DFT results

compound; case; functional; remark; potential energy (relative to the slab at rest and the projectile far away) [eV]
Si(100)-(2×1), with one Br on each dimer atom; one impact of a neutral 50 eV Ar atom, incident at 30° from the normal, on a line that passes 1.73 Å from Br 2.1 Å above the top and 1.54 Å from Si 1.2 Å below the top, slab at 0 K, at the moment of the greatest force on the projectile; RPBE on r2SCAN geometries; "not checked against measurements; one trajectory, not a mean"; 23.82
clean m-HfO2(-111); one impact of a neutral 25 eV C atom, perpendicular impact, aimed 0.80 Å laterally from an O atom 1.2 Å beneath the top and 1.59 Å from a Hf atom 1.2 Å beneath the top, 0 K slab, at the instant of greatest force on the projectile; r2SCAN+rVV10 on r2SCAN geometries; "not checked against measurements; one trajectory, not a mean"; 9.03